Computed values

SrAl2O4 (P21) by r²SCAN+rVV10 → mass density 3.60 g/cm³, decomposition energy ΔE_d (compound minus competing phases) -1 meV atom⁻¹, cohesive energy per atom 6.33 eV per atom
Cd5SeS4 (R3m) by r2SCAN → mass density 4.90 g/cm³, decomposition energy ΔE_d (compound minus competing phases) 7 meV atom⁻¹, cohesive energy per atom 2.76 eV per atom
FeDy₃Ge₃ (C2/m) by r²SCAN+rVV10 → mass density 8.76 g/cm³, decomposition energy ΔE_d (compound minus competing phases) 37 meV atom⁻¹, electronic density of states at the Fermi level N(E_F) 0.42 per eV per atom
Ni₈Cr (I4/mmm) by r²SCAN+rVV10 → mass density 9.08 g/cm³, decomposition energy ΔE_d (compound minus competing phases) 30 meV atom⁻¹, cohesive energy per atom 4.74 eV per atom, electronic density of states at the Fermi level N(E_F) 1.04 per eV per atom
AuTa (P4/mmm) by r2SCAN → mass density 18.12 g/cm³, decomposition energy ΔE_d (compound minus competing phases) 103 meV atom⁻¹, cohesive energy per atom 5.73 eV per atom, electronic density of states at the Fermi level N(E_F) 0.59 per eV per atom
Hf₃InN₂ (P6₃/mmc) by r2SCAN → mass density 12.56 g/cm³, decomposition energy ΔE_d (compound minus competing phases) 27 meV atom⁻¹, cohesive energy per atom 6.60 eV per atom, electronic density of states at the Fermi level N(E_F) 0.39 per eV per atom
Y3HgTe2 (Immm) by r²SCAN+rVV10 → mass density 6.96 g/cm³, decomposition energy ΔE_d (compound minus competing phases) 9 meV atom⁻¹, cohesive energy per atom 4.38 eV per atom, electronic density of states at the Fermi level N(E_F) 0.38 per eV per atom
Mg3Co2Ga7 (C2/c) by r2SCAN → mass density 5.79 g/cm³, decomposition energy ΔE_d (compound minus competing phases) 0 meV atom⁻¹, cohesive energy per atom 3.08 eV per atom, electronic density of states at the Fermi level N(E_F) 0.39 per eV per atom
SnY₂ (Pnma) by r2SCAN → mass density 5.79 g/cm³, decomposition energy ΔE_d (compound minus competing phases) 71 meV atom⁻¹, cohesive energy per atom 4.53 eV per atom, electronic density of states at the Fermi level N(E_F) 0.48 per eV per atom
BeZn₃Se₄ (P4̄3m) by r2SCAN → mass density 5.09 g/cm³, decomposition energy ΔE_d (compound minus competing phases) 17 meV atom⁻¹, cohesive energy per atom 3.15 eV per atom
Cd₄TeS₃ (R3m) by r2SCAN → mass density 5.06 g/cm³, decomposition energy ΔE_d (compound minus competing phases) 40 meV atom⁻¹, cohesive energy per atom 2.64 eV per atom
Mn₅Ge (Cmmm) by r2SCAN → mass density 6.52 g/cm³, decomposition energy ΔE_d (compound minus competing phases) 23 meV atom⁻¹, cohesive energy per atom 3.42 eV per atom, electronic density of states at the Fermi level N(E_F) 0.56 per eV per atom